First-principles data

[r2SCAN+U+V] FKO5Os2 (I41md, no. 109), element: Os: average Hubbard interaction ⟨U⟩ by the linear-response (LR) method at the r2SCAN level = 4.46 eV, r2SCAN linear-response inter-site V averaged over the ligands = 1.32 eV
[r2SCAN+U+V] AgF3Mn (I4/mcm, no. 140), element: Mn: average Hubbard interaction ⟨U⟩ by the linear-response (LR) method at the r2SCAN level = 5.03 eV, r2SCAN linear-response inter-site V averaged over the ligands = 1.16 eV
[r2SCAN+U+V] Cs2NiPdF6 (P4/mmm), element: Pd: average Hubbard interaction ⟨U⟩ by the linear-response (LR) method at the r2SCAN level = 5.07 eV, r2SCAN linear-response inter-site V averaged over the ligands = 1.53 eV
[r2SCAN+U+V] rubidium copper trifluoride (I4/mcm, no. 140), element: Cu: average Hubbard interaction ⟨U⟩ by the linear-response (LR) method at the r2SCAN level = 6.57 eV, r2SCAN linear-response inter-site V averaged over the ligands = 1.11 eV
[r2SCAN+U+V] F6FeRb2Tl (Fm-3m, no. 225), element: Fe: average Hubbard interaction ⟨U⟩ by the linear-response (LR) method at the r2SCAN level = 4.71 eV, r2SCAN linear-response inter-site V averaged over the ligands = 1.35 eV
[r2SCAN+U+V] Cs2F6KNi (I4/mmm, no. 139), element: Ni: average Hubbard interaction ⟨U⟩ by the linear-response (LR) method at the r2SCAN level = 6.78 eV, r2SCAN linear-response inter-site V averaged over the ligands = 1.94 eV
[r2SCAN+U+V] F4FeLi (I41md, no. 109), element: Fe: average Hubbard interaction ⟨U⟩ by the linear-response (LR) method at the r2SCAN level = 3.89 eV, r2SCAN linear-response inter-site V averaged over the ligands = 0.95 eV
[r2SCAN+U+V] Fe3Li3O8Sb (C2/m, no. 12): average Hubbard interaction ⟨U⟩ by the linear-response (LR) method at the r2SCAN level = 5.29 eV, r2SCAN linear-response inter-site V averaged over the ligands = 0.71 eV
[r2SCAN+U+V] CrMnO4Zn (C2/c, no. 15), element: Mn: average Hubbard interaction ⟨U⟩ by the linear-response (LR) method at the r2SCAN level = 6.26 eV, r2SCAN linear-response inter-site V averaged over the ligands = 0.85 eV
[r2SCAN+U+V] Be2FeO8P2 (P-3, no. 147), element: Fe: average Hubbard interaction ⟨U⟩ by the linear-response (LR) method at the r2SCAN level = 6.50 eV, r2SCAN linear-response inter-site V averaged over the ligands = 0.99 eV
[r2SCAN+U+V] F6LiV2 (P-31c, no. 163), element: V: average Hubbard interaction ⟨U⟩ by the linear-response (LR) method at the r2SCAN level = 5.49 eV, r2SCAN linear-response inter-site V averaged over the ligands = 1.24 eV
[r2SCAN+U+V] Ba5F10Mn2Te2 (R-3m, no. 166), element: Mn: average Hubbard interaction ⟨U⟩ by the linear-response (LR) method at the r2SCAN level = 4.35 eV, r2SCAN linear-response inter-site V averaged over the ligands = 0.14 eV
[r2SCAN+U+V] F6NiPdRb2 (R3m, no. 160), element: Pd: average Hubbard interaction ⟨U⟩ by the linear-response (LR) method at the r2SCAN level = 4.88 eV, r2SCAN linear-response inter-site V averaged over the ligands = 1.38 eV
[r2SCAN+U+V] Li2Mn2OTe2 (I4/mmm, no. 139), element: Mn: average Hubbard interaction ⟨U⟩ by the linear-response (LR) method at the r2SCAN level = 4.81 eV, r2SCAN linear-response inter-site V averaged over the ligands = 0.13 eV
[r2SCAN+U+V] Fe2P2O7 (C2/m), element: Fe: average Hubbard interaction ⟨U⟩ by the linear-response (LR) method at the r2SCAN level = 6.70 eV, r2SCAN linear-response inter-site V averaged over the ligands = 1.03 eV
[r2SCAN+U+V] manganese(II) iodate (P21, no. 4): average Hubbard interaction ⟨U⟩ by the linear-response (LR) method at the r2SCAN level = 6.93 eV, r2SCAN linear-response inter-site V averaged over the ligands = 1.20 eV
[r2SCAN+U+V] F3InV (Pm-3m, no. 221), element: V: average Hubbard interaction ⟨U⟩ by the linear-response (LR) method at the r2SCAN level = 5.77 eV, r2SCAN linear-response inter-site V averaged over the ligands = 1.06 eV
[r2SCAN+U+V] CrLiS2 (P-3m1, no. 164), element: Cr: average Hubbard interaction ⟨U⟩ by the linear-response (LR) method at the r2SCAN level = 5.54 eV, r2SCAN linear-response inter-site V averaged over the ligands = 0.33 eV
[r2SCAN+U+V] Mn4NBr5 (P-3m1), element: Mn: average Hubbard interaction ⟨U⟩ by the linear-response (LR) method at the r2SCAN level = 4.23 eV, r2SCAN linear-response inter-site V averaged over the ligands = 0.31 eV
[r2SCAN+U+V] perovskite potassium nickel trifluoride, element: Ni: average Hubbard interaction ⟨U⟩ by the linear-response (LR) method at the r2SCAN level = 6.58 eV, r2SCAN linear-response inter-site V averaged over the ligands = 1.31 eV
[r2SCAN+U+V] I4MnNb (P-3m1, no. 164), element: Nb: average Hubbard interaction ⟨U⟩ by the linear-response (LR) method at the r2SCAN level = 3.38 eV, r2SCAN linear-response inter-site V averaged over the ligands = 0.15 eV
[r2SCAN+U+V] LuFe2O4 (Pm): average Hubbard interaction ⟨U⟩ by the linear-response (LR) method at the r2SCAN level = 5.84 eV, r2SCAN linear-response inter-site V averaged over the ligands = 0.71 eV
[r2SCAN+U+V] molybdenum(II) chloride (C2/m, no. 12), element: Mo: average Hubbard interaction ⟨U⟩ by the linear-response (LR) method at the r2SCAN level = 3.20 eV, r2SCAN linear-response inter-site V averaged over the ligands = 0.12 eV
[r2SCAN+U+V] F6ReV (R-3, no. 148), element: V: average Hubbard interaction ⟨U⟩ by the linear-response (LR) method at the r2SCAN level = 6.46 eV, r2SCAN linear-response inter-site V averaged over the ligands = 1.54 eV
[r2SCAN+U+V] AgCl3Fe (Cc, no. 9), element: Fe: average Hubbard interaction ⟨U⟩ by the linear-response (LR) method at the r2SCAN level = 5.57 eV, r2SCAN linear-response inter-site V averaged over the ligands = 0.23 eV
[r2SCAN+U+V] Co3F8 (P-1, no. 2), element: Co: average Hubbard interaction ⟨U⟩ by the linear-response (LR) method at the r2SCAN level = 5.70 eV, r2SCAN linear-response inter-site V averaged over the ligands = 0.92 eV
[r2SCAN+U+V] F5FeH2 (C2/c, no. 15), element: Fe: average Hubbard interaction ⟨U⟩ by the linear-response (LR) method at the r2SCAN level = 4.59 eV, r2SCAN linear-response inter-site V averaged over the ligands = 0.96 eV
[r2SCAN+U+V] ferrous sulfate (Pnma, no. 62), element: Fe: average Hubbard interaction ⟨U⟩ by the linear-response (LR) method at the r2SCAN level = 7.18 eV, r2SCAN linear-response inter-site V averaged over the ligands = 1.16 eV